DFT results

LDA predicts that layered hexagonal phase of AlN with an erbium cation fraction of 8.33%, constrained to stay flat (no applied stress, one SQS realization with cell contents Al44Er4N48) (remark: not checked against measurements) has an energy relative to the wurtzite phase of 171.9 meV per formula unit.
PBEsol gives oxygen-substituted layered hexagonal Al0.75Sc0.25N, held flat, with O on 12.5% of anion sites and charge-compensating vacancies on 4.17% of cation sites (no applied stress, one SQS realization with cell contents Al34Sc12N42O6) (remark: not checked against measurements) an energy relative to the wurtzite phase of 78.7 meV per formula unit.